Simulation summary

Within SCAN0, lithium sodium sulfate (I-4) is found to have a calculated bandgap of 8.7 eV.

ZnZr3 (I4/mmm) was studied in r2SCAN+SOC, where its calculated bandgap equals 0.0 eV.

SrZnAl2O5 (C2) was studied in evGW@r2SCAN, where its calculated bandgap equals 5.8 eV.

Within SOGGA11-X, BaBr3 (P-1) is found to have a calculated bandgap of 4.6 eV.

Bi2Ga2Fr2O (C2/m) was studied in r2SCANh, where its calculated bandgap equals 0.7 eV.

CsRb3Co2O4 (Amm2) was studied in HSE06, where its calculated bandgap equals 2.6 eV.

ZnMgGeS4 (I-4) (under uniaxial strain of -2.4% in the [110] direction) was studied in PBEsol, where its calculated bandgap equals 2.3 eV.

AlPdZrLi (F-43m) was studied in sX-LDA, where its calculated bandgap equals 0.5 eV.

GaIn2N3 (P-3m1) was studied in DD-r2SCANH, where its calculated bandgap equals 1.5 eV.

ZrHf2Ba3O9 (P-3m1) was studied in LDA, where its calculated bandgap equals 3.3 eV.

scandium aluminate (Pm-3m) was studied in MS2, where its calculated bandgap equals 1.8 eV.

Bi2Mg2Sr (I4/mmm) was studied in HSE06, where its calculated bandgap equals 0.4 eV.